{"compound": "Zn_In defect near the interface between amorphous HfO2 and the amorphous In2O3 beneath it", "system": "at a depth of 3.1 Å in amorphous In2O3 from interface 1", "method": "HSE", "remark": "one site in one model; a metastable level; the glass itself may hold the carrier; includes a wider rearrangement of the stack; involves a charge at which the stack's own anions bond to each other; this method missed its lab check", "ε(+1/0) − E_VBM, a-In2O3 [eV]": 2.00}